Calculated properties

[a collision-limit estimate on CCSD(T)//PBE0-D3(BJ)] gas-phase reaction [Lu(OMe)3]2 → 2 Lu(OMe)3 (remark: not checked against measurements): log10 of the upper limit to the high-pressure-limit rate constant (s⁻¹) at 200 °C = -10.4, log10 of the upper limit to the high-pressure-limit rate constant (s⁻¹) at 300 °C = -4.8, log10 of the upper limit to the high-pressure-limit rate constant (s⁻¹) at 400 °C = -0.9
[a collision-limit estimate on PBE0-D3(BJ)] gas-phase reaction ReI5 → ReI4 + I (remark: not checked against measurements; a ground state's spin is unsure): log10 of the upper limit to the high-pressure-limit rate constant (s⁻¹) at 200 °C = 2.1, log10 of the upper limit to the high-pressure-limit rate constant (s⁻¹) at 300 °C = 4.7, log10 of the upper limit to the high-pressure-limit rate constant (s⁻¹) at 400 °C = 6.6
[a collision-limit estimate on r2SCAN-D4//PBE0-D3(BJ)] gas-phase reaction BBr3(NMe3) → BBr3 + NMe3 (remark: not checked against measurements): log10 of the upper limit to the high-pressure-limit rate constant (s⁻¹) at 200 °C = 5.7, log10 of the upper limit to the high-pressure-limit rate constant (s⁻¹) at 300 °C = 8.1, log10 of the upper limit to the high-pressure-limit rate constant (s⁻¹) at 400 °C = 9.7
[a collision-limit estimate on CCSD(T)//PBE0-D3(BJ)] the gas-phase reaction BCl(NH2)2 → BCl(NH2) + NH2 (remark: not checked against measurements): log10 of the upper limit to the high-pressure-limit rate constant (s⁻¹) at 200 °C = -39.9, log10 of the upper limit to the high-pressure-limit rate constant (s⁻¹) at 300 °C = -29.7, log10 of the upper limit to the high-pressure-limit rate constant (s⁻¹) at 400 °C = -22.5
[a collision-limit estimate on r2SCAN-D4//PBE0-D3(BJ)] gas-phase reaction AuMe(PH3) → AuMe + PH3 (remark: not checked against measurements): log10 of the upper limit to the high-pressure-limit rate constant (s⁻¹) at 200 °C = 0.5, log10 of the upper limit to the high-pressure-limit rate constant (s⁻¹) at 300 °C = 3.4, log10 of the upper limit to the high-pressure-limit rate constant (s⁻¹) at 400 °C = 5.4
[a collision-limit estimate on ωB97M(2)//PBE0-D3(BJ)] gas-phase reaction FeCpEt(CO)2 → FeEt(CO)2 + Cp (remark: not checked against measurements; far from the other functionals): log10 of the upper limit to the high-pressure-limit rate constant (s⁻¹) at 200 °C = -25.9, log10 of the upper limit to the high-pressure-limit rate constant (s⁻¹) at 300 °C = -17.8, log10 of the upper limit to the high-pressure-limit rate constant (s⁻¹) at 400 °C = -12.1
[a collision-limit estimate on CCSD(T)//PBE0-D3(BJ)] the gas-phase reaction Cr(PF3)4 → Cr(PF3)3 + PF3 (remark: not checked against measurements; a ground state's spin is unsure): log10 of the upper limit to the high-pressure-limit rate constant (s⁻¹) at 200 °C = 2.7, log10 of the upper limit to the high-pressure-limit rate constant (s⁻¹) at 300 °C = 6.0, log10 of the upper limit to the high-pressure-limit rate constant (s⁻¹) at 400 °C = 8.3
[a collision-limit estimate on ωB97M-V//PBE0-D3(BJ)] gas-phase reaction [AlCl2(NEtMe)]2 → 2 AlCl2(NEtMe) (remark: not checked against measurements): log10 of the upper limit to the high-pressure-limit rate constant (s⁻¹) at 200 °C = -9.4, log10 of the upper limit to the high-pressure-limit rate constant (s⁻¹) at 300 °C = -4.1, log10 of the upper limit to the high-pressure-limit rate constant (s⁻¹) at 400 °C = -0.3
[a collision-limit estimate on PBE0-D3(BJ)] gas-phase reaction [Be(OiPr)2]2 → 2 Be(OiPr)2 (remark: not checked against measurements): log10 of the upper limit to the high-pressure-limit rate constant (s⁻¹) at 200 °C = -5.1, log10 of the upper limit to the high-pressure-limit rate constant (s⁻¹) at 300 °C = -0.4, log10 of the upper limit to the high-pressure-limit rate constant (s⁻¹) at 400 °C = 3.0
[a collision-limit estimate on ωB97M(2)//PBE0-D3(BJ)] gas-phase reaction [BH2(NEt2)]2 → 2 BH2(NEt2) (remark: not checked against measurements; at the collision or kT/h limit): log10 of the upper limit to the high-pressure-limit rate constant (s⁻¹) at 300 °C = 13.1
[a collision-limit estimate on CCSD(T)//PBE0-D3(BJ)] gas-phase reaction As(nPr)Cl2 → AsCl2 + nPr (remark: not checked against measurements): log10 of the upper limit to the high-pressure-limit rate constant (s⁻¹) at 200 °C = -8.6, log10 of the upper limit to the high-pressure-limit rate constant (s⁻¹) at 300 °C = -3.6, log10 of the upper limit to the high-pressure-limit rate constant (s⁻¹) at 400 °C = -0.1
[a collision-limit estimate on ωB97M(2)//PBE0-D3(BJ)] the gas-phase reaction BCl2(OH) → BCl(OH) + Cl (remark: not checked against measurements): log10 of the upper limit to the high-pressure-limit rate constant (s⁻¹) at 200 °C = -38.5, log10 of the upper limit to the high-pressure-limit rate constant (s⁻¹) at 300 °C = -28.8, log10 of the upper limit to the high-pressure-limit rate constant (s⁻¹) at 400 °C = -22.0
[a collision-limit estimate on ωB97M-V//PBE0-D3(BJ)] gas-phase reaction AlEt3(NCMe) → AlEt3 + MeCN, NCMe: acetonitrile (remark: not checked against measurements): log10 of the upper limit to the high-pressure-limit rate constant (s⁻¹) at 200 °C = 9.4, log10 of the upper limit to the high-pressure-limit rate constant (s⁻¹) at 300 °C = 10.8, log10 of the upper limit to the high-pressure-limit rate constant (s⁻¹) at 400 °C = 11.8
[a collision-limit estimate on PBE0-D3(BJ)] the gas-phase reaction Mo(CO)5(PH3) → Mo(CO)4(PH3) + CO (remark: not checked against measurements): log10 of the upper limit to the high-pressure-limit rate constant (s⁻¹) at 200 °C = -1.9, log10 of the upper limit to the high-pressure-limit rate constant (s⁻¹) at 300 °C = 1.5, log10 of the upper limit to the high-pressure-limit rate constant (s⁻¹) at 400 °C = 3.8
[a collision-limit estimate on CCSD(T)//PBE0-D3(BJ)] gas-phase reaction BMe2(CH2Ph) → BMe2 + CH2Ph (remark: not checked against measurements): log10 of the upper limit to the high-pressure-limit rate constant (s⁻¹) at 200 °C = -22.3, log10 of the upper limit to the high-pressure-limit rate constant (s⁻¹) at 300 °C = -14.9, log10 of the upper limit to the high-pressure-limit rate constant (s⁻¹) at 400 °C = -9.7
[a collision-limit estimate on r2SCAN-D4//PBE0-D3(BJ)] gas-phase reaction Ru(MeCp)(dmpd) → Ru(MeCp) + dmpd, dmpd: 2,4-dimethylpentadienyl (remark: not checked against measurements): log10 of the upper limit to the high-pressure-limit rate constant (s⁻¹) at 200 °C = -33.3, log10 of the upper limit to the high-pressure-limit rate constant (s⁻¹) at 300 °C = -23.8, log10 of the upper limit to the high-pressure-limit rate constant (s⁻¹) at 400 °C = -17.1
[a collision-limit estimate on PBE0-D3(BJ)] gas-phase reaction Zr(nPr)Cl3 → ZrCl3 + nPr (remark: not checked against measurements): log10 of the upper limit to the high-pressure-limit rate constant (s⁻¹) at 200 °C = -10.8, log10 of the upper limit to the high-pressure-limit rate constant (s⁻¹) at 300 °C = -5.6, log10 of the upper limit to the high-pressure-limit rate constant (s⁻¹) at 400 °C = -1.9
[a collision-limit estimate on PBE0-D3(BJ)] gas-phase reaction Zr(OMe)4(thf) → Zr(OMe)4 + THF, thf: tetrahydrofuran (remark: not checked against measurements; at the collision or kT/h limit): log10 of the upper limit to the high-pressure-limit rate constant (s⁻¹) at 200 °C = 13.0
[a collision-limit estimate on r2SCAN-D4//PBE0-D3(BJ)] gas-phase reaction NbOCl3 → NbOCl2 + Cl (remark: not checked against measurements): log10 of the upper limit to the high-pressure-limit rate constant (s⁻¹) at 200 °C = -31.9, log10 of the upper limit to the high-pressure-limit rate constant (s⁻¹) at 300 °C = -23.2, log10 of the upper limit to the high-pressure-limit rate constant (s⁻¹) at 400 °C = -17.2
[a collision-limit estimate on ωB97M(2)//PBE0-D3(BJ)] gas-phase reaction Ru(C6H6)(cod) → Ru(C6H6) + cod, cod: 1,5-cyclooctadiene (remark: not checked against measurements): log10 of the upper limit to the high-pressure-limit rate constant (s⁻¹) at 200 °C = -23.9, log10 of the upper limit to the high-pressure-limit rate constant (s⁻¹) at 300 °C = -16.1, log10 of the upper limit to the high-pressure-limit rate constant (s⁻¹) at 400 °C = -10.7
[a collision-limit estimate on r2SCAN-D4//PBE0-D3(BJ)] gas-phase reaction BH3(thf) → BH3 + THF, thf: tetrahydrofuran (remark: not checked against measurements): log10 of the upper limit to the high-pressure-limit rate constant (s⁻¹) at 200 °C = 7.6, log10 of the upper limit to the high-pressure-limit rate constant (s⁻¹) at 300 °C = 9.3, log10 of the upper limit to the high-pressure-limit rate constant (s⁻¹) at 400 °C = 10.5
[a collision-limit estimate on PBE0-D3(BJ)] the gas-phase reaction Ir(Me-amd)3 → Ir(Me-amd)2 + Me-amd, Me-amd: N,N'-dimethylacetamidinato (remark: not checked against measurements): log10 of the upper limit to the high-pressure-limit rate constant (s⁻¹) at 200 °C = -9.0, log10 of the upper limit to the high-pressure-limit rate constant (s⁻¹) at 300 °C = -3.8, log10 of the upper limit to the high-pressure-limit rate constant (s⁻¹) at 400 °C = -0.2
[a collision-limit estimate on ωB97M(2)//PBE0-D3(BJ)] gas-phase reaction MoO2(iPr-amd)2 → MoO2(iPr-amd) + iPr-amd, iPr-amd: N,N'-diisopropylacetamidinato (remark: not checked against measurements): log10 of the upper limit to the high-pressure-limit rate constant (s⁻¹) at 200 °C = -11.1, log10 of the upper limit to the high-pressure-limit rate constant (s⁻¹) at 300 °C = -5.2, log10 of the upper limit to the high-pressure-limit rate constant (s⁻¹) at 400 °C = -1.1
[a collision-limit estimate on CCSD(T)//PBE0-D3(BJ)] gas-phase reaction ReI4 → ReI3 + I (remark: not checked against measurements; a ground state's spin is unsure): log10 of the upper limit to the high-pressure-limit rate constant (s⁻¹) at 200 °C = -5.0, log10 of the upper limit to the high-pressure-limit rate constant (s⁻¹) at 300 °C = -1.1, log10 of the upper limit to the high-pressure-limit rate constant (s⁻¹) at 400 °C = 1.7
[a collision-limit estimate on r2SCAN-D4//PBE0-D3(BJ)] the gas-phase reaction BH3(NHMe2) → BH3 + HNMe2 (remark: not checked against measurements): log10 of the upper limit to the high-pressure-limit rate constant (s⁻¹) at 200 °C = 0.6, log10 of the upper limit to the high-pressure-limit rate constant (s⁻¹) at 300 °C = 3.6, log10 of the upper limit to the high-pressure-limit rate constant (s⁻¹) at 400 °C = 5.8
[a collision-limit estimate on ωB97M(2)//PBE0-D3(BJ)] gas-phase reaction Ca(guan)2 → Ca(guan) + guan, guan: N,N'-diisopropyl-2-dimethylamidoguanidinato (remark: not checked against measurements): log10 of the upper limit to the high-pressure-limit rate constant (s⁻¹) at 200 °C = -24.6, log10 of the upper limit to the high-pressure-limit rate constant (s⁻¹) at 300 °C = -16.5, log10 of the upper limit to the high-pressure-limit rate constant (s⁻¹) at 400 °C = -10.9
[a collision-limit estimate on ωB97M(2)//PBE0-D3(BJ)] gas-phase reaction W(OH)5 → W(OH)4 + OH (remark: not checked against measurements): log10 of the upper limit to the high-pressure-limit rate constant (s⁻¹) at 200 °C = -25.9, log10 of the upper limit to the high-pressure-limit rate constant (s⁻¹) at 300 °C = -18.3, log10 of the upper limit to the high-pressure-limit rate constant (s⁻¹) at 400 °C = -12.9
[a collision-limit estimate on CCSD(T)//PBE0-D3(BJ)] gas-phase reaction TeBr → Te + Br (remark: not checked against measurements; spin-orbit coupling is treated only roughly): log10 of the upper limit to the high-pressure-limit rate constant (s⁻¹) at 200 °C = -8.7, log10 of the upper limit to the high-pressure-limit rate constant (s⁻¹) at 300 °C = -4.6, log10 of the upper limit to the high-pressure-limit rate constant (s⁻¹) at 400 °C = -1.8
[a collision-limit estimate on CCSD(T)//PBE0-D3(BJ)] gas-phase reaction Hf(SiMe3)(NMe2)3 → Hf(NMe2)3 + SiMe3 (remark: not checked against measurements): log10 of the upper limit to the high-pressure-limit rate constant (s⁻¹) at 200 °C = -12.1, log10 of the upper limit to the high-pressure-limit rate constant (s⁻¹) at 300 °C = -6.5, log10 of the upper limit to the high-pressure-limit rate constant (s⁻¹) at 400 °C = -2.6
[a collision-limit estimate on ωB97M(2)//PBE0-D3(BJ)] gas-phase reaction SeMe(OSiMe3) → SeMe + OSiMe3 (remark: not checked against measurements): log10 of the upper limit to the high-pressure-limit rate constant (s⁻¹) at 200 °C = -12.5, log10 of the upper limit to the high-pressure-limit rate constant (s⁻¹) at 300 °C = -7.0, log10 of the upper limit to the high-pressure-limit rate constant (s⁻¹) at 400 °C = -3.2
[a collision-limit estimate on ωB97M-V//PBE0-D3(BJ)] gas-phase reaction MoI5 → MoI4 + I (remark: not checked against measurements; unsure, as CCSD(T) disagrees): log10 of the upper limit to the high-pressure-limit rate constant (s⁻¹) at 200 °C = 12.9
[a collision-limit estimate on CCSD(T)//PBE0-D3(BJ)] gas-phase reaction TeHMe → TeH + Me (remark: not checked against measurements; spin-orbit coupling is treated only roughly): log10 of the upper limit to the high-pressure-limit rate constant (s⁻¹) at 200 °C = -7.4, log10 of the upper limit to the high-pressure-limit rate constant (s⁻¹) at 300 °C = -3.2, log10 of the upper limit to the high-pressure-limit rate constant (s⁻¹) at 400 °C = -0.3